Simulation summary

| Crystal | Theory | Remark | Result |
|---|---|---|---|
| Fm-3m Pt(110) on Fm-3m Co2FeAl(100), fit 4 | r2SCAN+rVV10 | - | work of interfacial separation 5.00 J/m²; smallest cross-interface atomic separation 2.46 Å; contact potential difference V_CPD 1.45 eV |
| rhombohedral Al2O3(0001)/trigonal Ge2As2Te5(0001) | r2SCAN+rVV10 | - | work of interfacial separation 0.496 J/m²; smallest cross-interface atomic separation 2.92 Å; interface dipole potential 0.902 eV |
| hexagonal Mg(10-10)/orthorhombic GeAsSe(001) | r2SCAN+rVV10 | this method failed a lab check: work of separation | work of interfacial separation 0.786 J/m² |
| hexagonal Hf5Si3(10-10)/hexagonal WC(11-20), lattice match 2 | r2SCAN+rVV10 | - | work of interfacial separation 4.51 J/m²; smallest cross-interface atomic separation 2.19 Å; contact potential difference V_CPD -1.03 eV |
| Fm-3m NbN(100) on Cmcm NbB(001) | r2SCAN+rVV10 | - | work of interfacial separation 3.29 J/m²; smallest cross-interface atomic separation 2.15 Å; contact potential difference V_CPD -0.377 eV |
| orthorhombic GdScO3(100)/cubic RbCaF3(110) | r2SCAN+rVV10 | - | work of interfacial separation 1.39 J/m²; smallest cross-interface atomic separation 2.05 Å; interface dipole potential 0.782 eV |
| rhombohedral Ba3V2O8(0001)/trigonal MgCl2(0001) | r2SCAN+rVV10 | - | work of interfacial separation 0.209 J/m²; smallest cross-interface atomic separation 3.34 Å; interface dipole potential -0.0593 eV |
| R-3m B13C2(01-12) on Cmce CoGe2(201) | r2SCAN+rVV10 | - | work of interfacial separation 3.04 J/m²; smallest cross-interface atomic separation 1.96 Å; contact potential difference V_CPD 0.362 eV |